Simulation summary

PBEsol+DMFT predicts that Ti$_{2}$Mn$_{2}$Ir$_{2}$AlGe (space group P$\bar{4}$m2) has a long-time d-shell moment in the paramagnet (maximum over sites) of 0.640 μB and an instantaneous d-shell moment (maximum over sites) of 1.939 μB.

PBEsol+DMFT gives a germanium-for-manganese substitution (Ge$_{\mathrm{Mn}}$) in CuMn$_{2}$S$_{4}$ (space group I4$_{1}$/amd) (substituted fraction x = 1/8) a long-time d-shell moment in the paramagnet (maximum over sites) of 3.407 μB and an instantaneous d-shell moment (maximum over sites) of 3.617 μB.

PBEsol+DMFT gives an yttrium-for-lanthanum substitution (Y$_{\mathrm{La}}$) in perovskite LaNiO$_{3}$ (space group R$\bar{3}$c) (substituted fraction x = 1/8) a long-time d-shell moment in the paramagnet (maximum over sites) of 0.639 μB and an instantaneous d-shell moment (maximum over sites) of 1.377 μB.

PBEsol+DMFT gives a cobalt-for-cadmium substitution (Co$_{\mathrm{Cd}}$) in Ag$_{2}$CdSiS$_{4}$ (space group Pmn2$_{1}$) (substituted fraction x = 1/4) a long-time d-shell moment in the paramagnet (maximum over sites) of 2.842 μB and an instantaneous d-shell moment (maximum over sites) of 2.878 μB.

PBEsol+DMFT gives ZrCrB (space group P4/nmm) a long-time d-shell moment in the paramagnet (maximum over sites) of 0.081 μB, an instantaneous d-shell moment (maximum over sites) of 1.870 μB and a m*/m$_{band}$ of 1.083.

PBEsol+DMFT predicts that Sr$_{2}$CaTcO$_{6}$ (space group I4/m) has a long-time d-shell moment in the paramagnet (maximum over sites) of 0.716 μB, an instantaneous d-shell moment (maximum over sites) of 1.749 μB and a m*/m$_{band}$ of 1.618.

PBEsol+DMFT predicts that Y$_{2}$Cr$_{3}$FeCo$_{2}$C$_{2}$ (space group Fmmm) (remark: not the ground state) has a long-time d-shell moment in the paramagnet (maximum over sites) of 1.604 μB and an instantaneous d-shell moment (maximum over sites) of 2.418 μB.

PBEsol+DMFT gives Co$_{3}$CuNi$_{4}$ (space group P2/m) a long-time d-shell moment in the paramagnet (maximum over sites) of 1.133 μB, an instantaneous d-shell moment (maximum over sites) of 1.696 μB and a m*/m$_{band}$ of 2.629.

PBEsol+DMFT gives CrPt$_{7}$ (space group Fm$\bar{3}$m) a long-time d-shell moment in the paramagnet (maximum over sites) of 4.026 μB and an instantaneous d-shell moment (maximum over sites) of 4.161 μB.

PBEsol+DMFT gives orthorhombic YMn2PN (space group Cmcm, #63) a long-time d-shell moment in the paramagnet (maximum over sites) of 2.004 μB and an instantaneous d-shell moment (maximum over sites) of 2.701 μB.

PBEsol+DMFT predicts that a nickel-for-tin substitution (Ni$_{\mathrm{Sn}}$) in CoSn$_{2}$ (space group I4/mcm) (with 25% nickel) has a long-time d-shell moment in the paramagnet (maximum over sites) of 0.217 μB and an instantaneous d-shell moment (maximum over sites) of 1.402 μB.

PBEsol+DMFT predicts that NbPtAu (space group Cmcm) has a long-time d-shell moment in the paramagnet (maximum over sites) of 0.126 μB, an instantaneous d-shell moment (maximum over sites) of 1.739 μB and a m*/m$_{band}$ of 1.075.

PBEsol+DMFT predicts that Ni$_{4}$Au$_{3}$ (space group I4/mmm) has a long-time d-shell moment in the paramagnet (maximum over sites) of 0.393 μB, an instantaneous d-shell moment (maximum over sites) of 1.026 μB and a m*/m$_{band}$ of 2.595.

PBEsol+DMFT predicts that Ti$_{2}$TaSi$_{6}$ (space group C222) has a long-time d-shell moment in the paramagnet (maximum over sites) of 0.098 μB and an instantaneous d-shell moment (maximum over sites) of 1.631 μB.

PBEsol+DMFT predicts that RhCoP (space group P4/nmm) has a long-time d-shell moment in the paramagnet (maximum over sites) of 0.178 μB, an instantaneous d-shell moment (maximum over sites) of 1.377 μB and a m*/m$_{band}$ of 1.306.

PBEsol+DMFT predicts that a (100)-oriented LuFe$_{4}$Ge$_{2}$ surface (space group P4$_{2}$/mnm) (film 3.5 angstroms in thickness) has a long-time d-shell moment in the paramagnet (maximum over sites) of 2.243 μB and an instantaneous d-shell moment (maximum over sites) of 2.591 μB.

PBEsol+DMFT gives TaFe$_{2}$Pt (space group I$\bar{4}$m2) a long-time d-shell moment in the paramagnet (maximum over sites) of 1.333 μB, an instantaneous d-shell moment (maximum over sites) of 2.115 μB and a m*/m$_{band}$ of 2.762.

PBEsol+DMFT predicts that a neutral iridium antisite on the ruthenium site (Ir$_{\mathrm{Ru}}$) in MgRuIrGe (space group F$\bar{4}$3m) (32 atoms per supercell) has a long-time d-shell moment in the paramagnet (maximum over sites) of 0.068 μB and an instantaneous d-shell moment (maximum over sites) of 1.362 μB.

PBEsol+DMFT predicts that Ba2ScRuO6 (space group Fm-3m) (remark: not the ground state) has a long-time d-shell moment in the paramagnet (maximum over sites) of 2.315 μB and an instantaneous d-shell moment (maximum over sites) of 2.639 μB.

PBEsol+DMFT predicts that a gallium-for-arsenic substitution (Ga$_{\mathrm{As}}$) (site 1 of 3) in La$_{2}$RhCo$_{3}$As$_{4}$ (space group C222) (substituted fraction x = 1/12) has a long-time d-shell moment in the paramagnet (maximum over sites) of 0.722 μB and an instantaneous d-shell moment (maximum over sites) of 1.550 μB.

PBEsol+DMFT predicts that a (010)-oriented Ti$_{5}$CrN$_{6}$ surface (space group C2/m) (film 8.9 angstroms in thickness) (remark: not the ground state) has a long-time d-shell moment in the paramagnet (maximum over sites) of 1.588 μB and an instantaneous d-shell moment (maximum over sites) of 2.227 μB.

PBEsol+DMFT gives FeSi$_{2}$ (space group Cmce) a long-time d-shell moment in the paramagnet (maximum over sites) of 0.027 μB and an instantaneous d-shell moment (maximum over sites) of 1.554 μB.

PBEsol+DMFT predicts that Co$_{3}$Tl$_{2}$O$_{8}$ (space group C2/m) has a long-time d-shell moment in the paramagnet (maximum over sites) of 0.478 μB, an instantaneous d-shell moment (maximum over sites) of 1.310 μB and a m*/m$_{band}$ of 1.637.

PBEsol+DMFT predicts that CoAl$_{5}$ (space group P3m1) has a long-time d-shell moment in the paramagnet (maximum over sites) of 0.353 μB and an instantaneous d-shell moment (maximum over sites) of 1.373 μB.